{"formula": "amorphous Al2O3 with 7.2 F per nm²", "case": "surface Al atom (bonded to 2 O and F, and to Cl of the adsorbate; 1.6 Å below the adsorbate-free surface's top heavy atom) beside reacted BCl3 (split into BCl2 (on O) and Cl (on Al)), coverage 0.90 per nm²", "xc": "PBEsol ΔSCF on r2SCAN+rVV10 geometries", "remark": "its lab check passed, but had no case like this; one small patch, and a learned potential made the glass; the surface is metastable, as it has a lower form; other products may be lower", "Al 2p3/2 CLS relative to the substrate component [eV]": 0.19}